Calculated properties

Within GGA-PBEsol, ordered Hf0.25Zr0.25Ti0.5O2 (P2, #3) (remark: doubtful: the reference from which the result counts may be unsound) is found to have a formation energy referenced to the P2/c phases of ZrTiO4 and HfTiO4 of -5.999 meV per atom.